LaAuAl6 in P4/mmm
functional: r²SCAN
bulk modulus B0: 86 GPa

MnCu5Se4 in Imma, No. 74
functional: r²SCAN
net magnetic moment μ: 0.40 μB/atom

MoGaO3 in R-3, No. 148
functional: r2SCAN+U
ΔEf: -2.03 eV atom⁻¹

Ca3PN in Pnma, No. 62
functional: r²SCAN
calculated band gap: 1.56 eV

Ga2NaKO4 in C222_1, No. 20
functional: HSE06
cell volume per atom: 14.7 Å³ per atom

rhombohedral caesium germanium bromide(11-20), against: TiO2
functional: band alignment (HSE06, as a correction to r2SCAN+rVV10)
remark: about 0.3 eV more on a face of like energy
ΔEc vs rutile TiO2 (HSE06, most stable face): 1.28 eV

TaTi2Ge2C2(0001) in P-3m1, No. 164, slab: large
functional: r²SCAN
r2SCAN Ead(CO): -0.31 eV

B7C2N7 in Cm, No. 8
functional: r²SCAN
net magnetic moment μ: 0.00 μB/atom

Ga2Cu2Te3Se in C2, No. 5
functional: DD-r2SCANH with spin-orbit coupling
DD-r²SCANH Eg(min. direct) − Eg(fundamental): 0.00 eV

Ti6PdPb17O36 in Cm, No. 8
functional: r2SCAN+rVV10
ΔEf: -1.72 eV atom⁻¹

Zr3HfMg2Li4N8 in R-3m, No. 166
functional: HSE06
calculated band gap: 2.41 eV

VBi3O7 in P-1, No. 2
functional: r²SCAN
cell volume per atom: 15.6 Å³ per atom

TaRbTeO6 in Imma, No. 74, neutral vacancy on the oxygen sublattice (V(O)), O-rich
functional: HSE06
E_form: 2.38 eV

RhTiAs in Pnma, No. 62, hydrogen in an interstitial position (H(i))
functional: r²SCAN
remark: in a cell of 24 atoms
binding energy of a single interstitial H atom: -0.64 eV
relaxation volume Ω_rel of an interstitial hydrogen atom: 2.4 Å³

Pb2Ta2Sc3B8 in P-6m2, No. 187
functional: r²SCAN
ΔEf: -0.75 eV atom⁻¹

BeTe in P42/mnm
functional: HSE06 with spin-orbit coupling
difference between the direct and fundamental band gaps (HSE06+SOC): 0.28 eV
HSE06 band gap reduction due to spin-orbit coupling: 0.31 eV

Sn2Mn3Zr3Si in P-62m, No. 189, elements: metals
functional: r²SCAN
lowest antisite pair formation energy: 0.22 eV

ZrSc2O in Cmmm, No. 65
functional: r²SCAN
calculated band gap: 0.00 eV

W2Nb2O11 in C2/m, No. 12
functional: HSE06
calculated lowest direct bandgap: 4.13 eV
calculated E_gap with SO coupling: 3.25 eV

GaZn8Ge7N16 in P1, No. 1
functional: r²SCAN
ΔEf: -0.30 eV atom⁻¹

Ti4SiC3 in P6_3/mmc, No. 194, Cu as a dilute alloying solute
functional: r²SCAN
dilute heat of solution of Cu: 0.51 eV
ΔH_sol(Cu) at saturation: 0.58 eV
misfit volume of Cu: 2.5 Å³
excess of the dissolution enthalpy at saturation over its element-referenced value: 0.07 eV

AlHf2Ge in Amm2, No. 38
functional: PBEsol
shear modulus μ: 71 GPa
elastic modulus (E): 181 GPa

AlZnPSe in R3m, No. 160
functional: HSE06+D3
net magnetic moment μ: 0.00 μB/atom

H12O3Cd3Cl4I6F2 in Cm, No. 8
functional: r2SCAN+rVV10
shear modulus μ: 8 GPa
elastic modulus (E): 19 GPa